First-principles data

| Compound | Case | Theory | Remark | Thermodynamic threshold (T = 0 K) [eV] |
|---|---|---|---|---|
| the gas-phase dissociative ionization e⁻ + MoCl5(py) → MoCl5 + pyridine⁺ + 2 e⁻ | py: pyridine | PBE0-D3(BJ)//ωB97X-D3(BJ) | not checked against measurements | 10.06 |
| the gas-phase ion-pair formation e⁻ + GeCl3(NSi2H6) → GeCl2(NSi2H6)⁺ + Cl⁻ + e⁻ | - | CCSD(T)//ωB97X-D3(BJ) | not checked against measurements | 7.88 |
| the gas-phase dissociative ionization e⁻ + Hf(OMe)3(OSiMe3) → Hf(OMe)2(OSiMe3) + OCH3⁺ (rearranged) + 2 e⁻ | - | ωB97M-V//ωB97X-D3(BJ) | not checked against measurements | 12.31 |
| the gas-phase dissociative electron attachment e⁻ + Sb(NCO)3 → Sb(NCO)2 + NCO⁻ | - | CCSD(T)//ωB97X-D3(BJ) | not checked against measurements | -0.12 |